Simulation summary

compound & space group & system & method & remark & isotropic ²⁷Al hyperfine coupling a [MHz] & axial ²⁷Al hyperfine coupling b (A∥ = a + 2b) [MHz] \\
\hline
wurtzite AlN & P6₃mc & boron–vacancy defect pair (BAl–VN), charge 0, spin 1/2, about Cs symmetry, nucleus: Al with 4 N at 1.88 to 1.94 Å, 3.01 Å from the atom with the most spin & PBEsol on HSE06 geometries & the isotropic part lacks core polarization & 17.3 & 0.95 \\
corundum (Al₂O₃) & - & zinc–hydrogen defect pair (Zn(Al)–Hᵢ), charge -1, spin 1/2, about C3 symmetry, nucleus: Al with 6 O at 1.85 to 1.98 Å, 3.68 Å from the atom with the most spin, mean of 3 alike & HSE06 & this charge is never the stable one; the isotropic part lacks core polarization & 5.41 & 0.66 \\